DFT results

a-InGaZnO$_4$ functionalized with OH at 6.9 groups/nm², surface O atom (bonded to Zn and 2 Ga, and to Hf of the adsorbate; 0.6 Å below the adsorbate-free surface's top heavy atom) beside the adsorbed product of the step O-H* + O-Hf(NEtMe)3* → (O)2Hf(NEtMe)2* + HNEtMe (earlier: Hf(NEtMe)4 binds at O-H and loses NEtMe as HNEtMe), surface coverage 0.86 nm⁻² by r²SCAN+rVV10 (remark: one small patch, and a learned potential made the glass; the surface is metastable, as it has a lower form; the product may have lower forms) => O-Zn bond distance 1.94 Å, d$_{min}$(O–Ga) 1.98 Å, maximum O–Ga bond length 2.09 Å, surface–adsorbate O–Hf bond length 2.27 Å